DFT results

We ran HSE06 hybrid DFT on ordered GaAs0.8P0.2 (space group Imm2) and found that its calculated band-gap energy is 1.5 eV. Experimentally, GaAs0.8P0.2 (alloy, F-43m) has a band gap of 1.65 eV (300 K, direct, electroreflectance).

We ran HSE06 hybrid DFT on Mg3Sc3Zn2Al (space group P-62m) and found that its calculated band-gap energy is 0.0 eV.

We ran HSE06 hybrid DFT on YSc3Zn4 (space group P4/mmm) and found that its calculated band-gap energy is 0.0 eV.

When Sr2ZnNi3Si4N2 (space group C222) is calculated with PBEsol+DMFT, the calculated band-gap energy is 0.0 eV.

When FeCo2Ni5 (space group P2/m) is calculated with HSE06 hybrid DFT, the calculated band-gap energy is 0.0 eV.

We ran HSE06 hybrid DFT on AlTlSb2 (space group I-42d) and found that its calculated band-gap energy is 0.4 eV.

When ordered PbS0.8Te0.2 (space group R-3m) (+2% biaxial strain in the (11-20) plane, other dimensions held) is calculated with PBE0, the calculated band-gap energy is 1.5 eV.

We ran CAM-B3LYP on Pb2CdSe2Te (space group P3m1) and found that its calculated band-gap energy is 3.0 eV.